First-principles data

- tetragonal MnRu₄Si₃ [P4/mmm, No. 123]: PBE formation energy from the elements -0.5 eV/atom
- monoclinic Ni₃Se₄O₁₀Cl₂ [C2/m, No. 12]: r2SCAN+U formation energy from the elements -1.0 eV/atom
- monoclinic AgIn₃Sb₂Te₂ [Cm, No. 8]: r2SCAN+rVV10 formation energy from the elements -0.2 eV/atom
- rhombohedral PaNpO₂F₆ [R3̄, No. 148]: r2SCAN formation energy from the elements -3.8 eV/atom
- Ca2AlSbO6 [P21/c]: r2SCAN formation energy from the elements -2.8 eV/atom
- orthorhombic KLiCrO₄ [I222, No. 23]: r2SCAN formation energy from the elements -2.1 eV/atom
- CsSb [P41]: HSEsol formation energy from the elements -0.5 eV/atom
- CsZnAsSe4 [I-4]: r2SCAN formation energy from the elements -0.6 eV/atom
- MgMnFeF6 [P-421m]: r2SCAN+U formation energy from the elements -3.1 eV/atom
- orthorhombic NaBiTc₂O₆ [Pmc2₁, No. 26]: r2SCAN formation energy from the elements -1.6 eV/atom
- KNa2VO4 [Pmn21]: PBE formation energy from the elements -2.2 eV/atom
- orthorhombic Cs₂NaFeAs₂ [Ibam, No. 72]: r2SCAN formation energy from the elements -0.5 eV/atom
- orthorhombic Li₂SnTeO₆ [Pnn2, No. 34]: PBE formation energy from the elements -1.6 eV/atom
- tetragonal Sr₂GeTcO₆ [P4/mmm, No. 123]: r2SCAN formation energy from the elements -2.4 eV/atom
- cubic LiCo₂P [Fm3̄m, No. 225]: PBE formation energy from the elements -0.5 eV/atom
- monoclinic As₄S₇ [C2/m, No. 12]: r2SCAN+D4 formation energy from the elements 0.0 eV/atom
- tetragonal AlN [P4₂/mnm, No. 136]: r2SCAN formation energy from the elements -1.6 eV/atom [experiment: AlN (hexagonal, P63mc): formation enthalpy = -318.6 kJ/mol]
- monoclinic ZnS₂O₇ [C2, No. 5]: HSE06 formation energy from the elements -1.4 eV/atom
- tetragonal La₂ReRuSi₂ [P4̄m2, No. 115]: r2SCAN formation energy from the elements -0.6 eV/atom
- 1T-MnSe₂: r2SCAN formation energy from the elements -0.7 eV/atom [experiment: MnSe2 (Pa-3): formation enthalpy = -180.5 kJ/mol (298 K)]
- RbBi2CuTe4 [Cmcm]: r2SCAN+rVV10 formation energy from the elements -0.4 eV/atom
- tetragonal Nb₃PdH₃ [P4/mmm, No. 123]: PBE formation energy from the elements -0.2 eV/atom
- KInTe2 [I4/mcm]: PBE formation energy from the elements -0.7 eV/atom
- rhombohedral RbPd₄As₂ [R3̄m, No. 166]: r2SCAN formation energy from the elements -0.4 eV/atom
- orthorhombic LaSbF₈ [Cccm, No. 66]: PBEsol formation energy from the elements -3.0 eV/atom
- rhombohedral Cu₃Co₂O₈ [R3m, No. 160]: r2SCAN formation energy from the elements -0.8 eV/atom
- tetragonal W₂Si [I4/mcm, No. 140]: r2SCAN formation energy from the elements -0.1 eV/atom
- I-AuBr: r2SCAN+rVV10 formation energy from the elements -0.1 eV/atom [experiment: AuBr (phase not stated): formation enthalpy = -3.4 kcal/mol, or -0.0737 eV/atom (298 K)]
- rhombohedral Si₃(NH₃)Cl₁₁N [R3, No. 146]: r2SCAN+D4 formation energy from the elements -1.1 eV/atom
- monoclinic NH₄PCl₄ [C2/m, No. 12]: r2SCAN+D4 formation energy from the elements -0.7 eV/atom
- monoclinic HgCl [P2₁/c, No. 14]: r2SCAN+rVV10 formation energy from the elements -0.7 eV/atom [experiment: HgCl (tetragonal, I4/mmm): formation enthalpy = -132.6 kJ/mol, or -0.6872 eV/atom (298 K)]
- orthorhombic NiCoPt₂O₆ [Cmmm, No. 65]: r2SCAN+U formation energy from the elements -0.9 eV/atom